First-principles data

formula; case; method; remark; Et − Ev (+3/+2), a-Si₃N₄ [eV]; depth of the (+3/+2) defect level below the conduction band edge of amorphous Si₃N₄ [eV]; Et − Ev (+3/+2), a-SiO₂ [eV]; depth of the (+3/+2) defect level below the conduction band edge of amorphous SiO₂ [eV]; Et − Ev (+2/+1), a-Si₃N₄ [eV]; depth of the (+2/+1) defect level below the conduction band edge of amorphous Si₃N₄ [eV]
N vacancy near the SiO₂/Si₃N₄ interface; 3.1 Å from interface 1 in a-Si₃N₄, coordinated by 3 Si; HSE; "one site in one model; a metastable level; the glass itself may hold the carrier; this method missed its lab check"; 0.56; 3.88; 2.98; 4.50; 0.22; 4.23